DFT results

1. BaZnGe [P6̄m2]: DFT-HSE06 density of electronic states g(E) within roughly 0.2 eV on either side of the Fermi level 0.260 states/eV per atom, ⟨vF⟩ 1.965 10⁵ m/s
2. CsLaTe₂ [R3m]: DFT-PBEsol G_Hill 13.29 GPa, Young's modulus (Voigt–Reuss–Hill average) 34.10 GPa, elastic constant C11 42.07 GPa, elastic constant C12 17.74 GPa, elastic constant C13 17.30 GPa, elastic constant C33 47.52 GPa
3. In₄N₂PSb [Cm]: SevenNet-l3i5 (machine-learned potential) heat of formation 0.18 eV/atom
4. Na₂Cu₂SSe [Amm2]: DFT-r2SCAN lowest Γ-point phonon frequency excluding acoustic modes (imaginary reported as negative) 19.43 cm⁻¹, mean electronic dielectric constant ε∞ 5.611, isotropically averaged refractive index n(λ → ∞) 2.369
5. BaRhSiO6 [P312]: DFT (LDA) total magnetic moment per atom 0.00 μ_B/atom
6. Ba3CaBe2N4 [Amm2]: DFT-r2SCAN harmonic mean of the directional hole effective masses 0.747 m_e, largest normal-mode wavenumber at the simulation cell's Brillouin-zone center 1239 cm⁻¹
7. VIr2Ga [Fm-3m]: MS-PBEl density of electronic states g(E) within roughly 0.2 eV on either side of the Fermi level 0.812 states/eV per atom, ⟨vF⟩ 1.682 10⁵ m/s, spin polarisation of the electronic states near the Fermi level 77.42 %, max. atomic spin moment ms 1.707 μB
8. Pd₂AuZn₃ [P4/mmm], 10 GPa: PET-MAD-S 1.6 (machine-learned potential) lowest Γ-point phonon frequency excluding acoustic modes (imaginary reported as negative) 73.07 cm⁻¹